Calculated properties

At the hybrid DFT (HSE06) level, the (101) surface of Ta5W4Pt [P4/mmm] (12.7 Å film) shows a calculated band-gap energy of 0.00 eV.